DFT results

Task: estimate the SOGGA11 result for cadmium replacing tantalum in D022 TaPd₃ [I4/mmm] (1 of 9 replaced) (remark: doubtful: it includes the strain energy of another functional's geometry).
Answer: substitutional energy 1.0 eV